Simulation summary

Crystal  Symmetry  System  Functional  Result
Al$_{2}$AsBi  P$\bar{4}$m2  same cell size and shape as Al$_{2}$AsSb  DFT (PBE)  average nearest-neighbour interatomic distance 2.546 Å; average distance from the Bi site to its 4 nearest neighbors 2.680 Å
MgCo$_{2}$O$_{4}$  Fd$\bar{3}$m  initial structure: Fd-3m  MACE-MPA-0 (machine-learned potential)  Debye characteristic temperature from elastic data 550.8 K